{"compound": "Br/Si(100) at a coverage of 5.1 nm⁻² (substrate initially bare with p(2×2) buckled dimers)", "system": "recoil ejection of SiBr from the surface, kick along the outward normal to the group SiBr as a whole, which has 3 Si-Si bonds to the surface and whose Si lies 2.10 Å below the highest atom, 1.18 nm² cell at 0 K, one trajectory after a recoil of 17.2 eV", "method": "r²SCAN molecular dynamics", "kinetic energy of SiBr along the surface normal at t = 9.43 fs [eV]": 16.24, "kinetic energy of SiBr along the surface normal at t = 19.32 fs [eV]": 14.13, "kinetic energy of SiBr along the surface normal at t = 29.53 fs [eV]": 11.96, "kinetic energy of SiBr along the surface normal at t = 40.14 fs [eV]": 10.87, "kinetic energy of SiBr along the surface normal at t = 53.14 fs [eV]": 9.93, "kinetic energy of SiBr along the surface normal at t = 64.96 fs [eV]": 9.22}